Computed values

Calculations on TaNi2Si2 in I4/mmm with DFT-LDA yield a theoretical VBM–CBM gap of 0.00 eV.

With optB88-vdW, we obtain for C2P2O6Te2 in C2/c (P = 6 GPa) a theoretical VBM–CBM gap of 1.61 eV.

Calculations on La4Ni6Au2SiGe7 in I-42m with DFT (PBEsol) yield a theoretical VBM–CBM gap of 0.00 eV.

Calculations on K2MgZrSe3S in P1 with HSE06 hybrid DFT yield a theoretical VBM–CBM gap of 1.71 eV.